the reaction CH3OH* → CH3* + OH* on Mo(110) precovered with 4.5 N(CH3)2 per nm² (1.12 nm² cell) was studied in RPBE//rev-vdW-DF2 (remark: the layer rearranges into a higher form than its reference, and a lower one may exist; only an estimate, as no saddle converged), where its reverse barrier height, Eb,rev, from products at infinite separation on the surface equals 2.10 eV and its TS energy vs. gas-phase reactant equals 1.62 eV.
Within rev-vdW-DF2, the reaction NiCl2* → NiCl* + Cl* on Ni-terminated δ-Ni2Si(100) (axes b < a < c) precovered with 5.7 Cl per nm² (1.05 nm² cell) (remark: this method missed its lab check on clean surfaces' barriers; an adsorbed state may be short-lived; the saddle has no imaginary mode on a rigid slab) is found to have a reverse barrier height, Eb,rev, from products at infinite separation on the surface of 0.82 eV.
the reaction SiH3CH3* → CH3* + SiH3* on Si-terminated Mo3Si(110) precovered with 7.4 Br per nm² (1.35 nm² cell) was studied in r2SCAN+rVV10//rev-vdW-DF2 (remark: the same calculation in rev-vdW-DF2 missed its lab check on clean surfaces' barriers; the layer rearranges into a higher form than its reference, and a lower one may exist; an adsorbed state may be short-lived), where its reverse barrier height, Eb,rev, from products at infinite separation on the surface equals 0.11 eV.
Within rev-vdW-DF2, the reaction SiH3CH3* → SiH2CH3* + H* on Ru/Si-terminated CsCl-type RuSi(110) precovered with 14.4 Si per nm² (0.97 nm² cell) (remark: this method missed its lab check on clean surfaces' barriers; the surface itself rearranges) is found to have a reverse barrier height, Eb,rev, from products at infinite separation on the surface of 1.15 eV.
Within RPBE//rev-vdW-DF2, the reaction SiH2Cl2* → SiHCl2* + H* on Si-terminated PtSi(011) (axes b < a < c) precovered with 3.8 CH3 per nm² (1.58 nm² cell) is found to have a reverse barrier height, Eb,rev, from products at infinite separation on the surface of 1.50 eV, a TS energy vs. gas-phase reactant of 0.56 eV and a ΔETS relative to the clean surface (gas-phase reference for both) of 0.00 eV.
the reaction AlH(CH3)2* → AlH(CH3)* + CH3* on Al-terminated RuAl(100) precovered with 1.9 dmbd per nm² (1.61 nm² cell, dmbd: 2,3-dimethylbutadiene) was studied in rev-vdW-DF2 (remark: this method missed its lab check on clean surfaces' barriers; the program warned about an electronic state), where its reverse barrier height, Eb,rev, from products at infinite separation on the surface equals 0.81 eV.
Within RPBE//rev-vdW-DF2, the reaction Si2H6* → 2 SiH3* on Si-terminated CoSi2(111) precovered with 2.7 (Cp) per nm² (1.49 nm² cell) (remark: the barrier may be far too high, as the path may not begin at the reactant's lowest pose; the layer rearranges into a higher form than its reference, and a lower one may exist; the search may have missed a lower arrangement of the layer) is found to have a reverse barrier height, Eb,rev, from products at infinite separation on the surface of 2.26 eV and a TS energy vs. gas-phase reactant of 1.98 eV.
the reaction H2* → 2 H* on Ru(10-15) precovered with 1.8 chd per nm² (1.69 nm² cell, chd: 1,3-cyclohexadiene) was studied in r2SCAN+rVV10//rev-vdW-DF2 (remark: the same calculation in rev-vdW-DF2 missed its lab check on clean surfaces' barriers), where its reverse barrier height, Eb,rev, from products at infinite separation on the surface equals 0.81 eV and its TS energy vs. gas-phase reactant equals -0.71 eV.
Within r2SCAN+rVV10//rev-vdW-DF2, HCN* → CN* + H* over Ir(111) with a CN precoverage of 6.8 per nm² (1.03 nm² cell) (remark: the same calculation in rev-vdW-DF2 missed its lab check on clean surfaces' barriers; the layer rearranges into a higher form than its reference, and a lower one may exist; the barrier may be too high, as the path starts above the reactants' lowest state; the search may have missed a lower arrangement of the layer) is found to have a reverse barrier height, Eb,rev, from products at infinite separation on the surface of 0.70 eV.
Within optB88-vdW//rev-vdW-DF2, Al(CH3)3* ⟶ Al(CH3)2* + CH3* on Al/Rh-terminated RhAl(110) with a PF3 areal density of 3.0 per nm² (1.01 nm² cell) (remark: the same calculation in rev-vdW-DF2 missed its lab check on clean surfaces' barriers) is found to have a reverse barrier height, Eb,rev, from products at infinite separation on the surface of 0.39 eV and a TS energy vs. gas-phase reactant of -1.19 eV.
Within r2SCAN+rVV10//rev-vdW-DF2, the reaction CuI* + Al* → AlI* + Cu* on Al-terminated θ-CuAl2(001) precovered with 15.7 Al per nm² (1.46 nm² cell) (remark: the same calculation in rev-vdW-DF2 missed its lab check on clean surfaces' barriers; the surface itself rearranges; an adsorbed state may be short-lived; the barrier may be too low, as DFT didn't follow the whole path; DFT didn't follow the whole path) is found to have a reverse barrier height, Eb,rev, from products at infinite separation on the surface of 0.59 eV.
Within r2SCAN+rVV10//rev-vdW-DF2, the reaction SiH2I2* → SiHI2* + H* on Si-terminated NiSi2(111) precovered with 5.2 CH2CHCH2 per nm² (1.15 nm² cell) (remark: the same calculation in rev-vdW-DF2 missed its lab check on clean surfaces' barriers; the surface itself rearranges; the layer rearranges into a higher form than its reference, and a lower one may exist; the layer has a lower arrangement that the search missed; the search may have missed a lower arrangement of the layer; the barrier may be too low, as DFT didn't follow the whole path) is found to have a reverse barrier height, Eb,rev, from products at infinite separation on the surface of 1.32 eV.